Simulation summary

We ran r2SCAN+U on CoTe2O5 (Pbcn) and found that its bulk modulus is 69 GPa.
When CaBi4O8 (P-1) is calculated with r2SCAN meta-GGA, the bulk modulus is 71 GPa.
We ran r2SCAN meta-GGA on Y2Cu2Zn (Immm) and found that its bulk modulus is 79 GPa.
When Ru2WSi (P4/mmm) is calculated with r2SCAN meta-GGA, the bulk modulus is 313 GPa.
When MnGa (P21) is calculated with r2SCAN meta-GGA, the bulk modulus is 77 GPa.
We ran r2SCAN+rVV10 on AgCuCdGeSe4 (I-4) and found that its bulk modulus is 61 GPa.
When La3SnTe2 (C2/c) is calculated with r2SCAN+rVV10, the bulk modulus is 56 GPa.
We ran r2SCAN meta-GGA on Pt2Ge5 (C2/c) and found that its bulk modulus is 123 GPa.
When AgHg2AlS4 (I-42m) is calculated with r2SCAN meta-GGA, the bulk modulus is 63 GPa.
We ran r2SCAN meta-GGA on Zr3Tc2Tl (P-3m1) and found that its bulk modulus is 149 GPa.
When BaZnBiSb (I4/mmm) is calculated with r2SCAN+rVV10, the bulk modulus is 41 GPa.
We ran r2SCAN meta-GGA on BaBi2O4 (C2/c) and found that its bulk modulus is 17 GPa.
We ran r2SCAN+rVV10 on PbGa2I6 (R3) and found that its bulk modulus is 11 GPa.
We ran r2SCAN meta-GGA on PrPt3Cu2 (P6/mmm) and found that its bulk modulus is 171 GPa.
When La2Mn2Si2C (C2/m) is calculated with r2SCAN meta-GGA, the bulk modulus is 76 GPa.
When VNi2Ir (I-4m2) is calculated with r2SCAN meta-GGA, the bulk modulus is 272 GPa.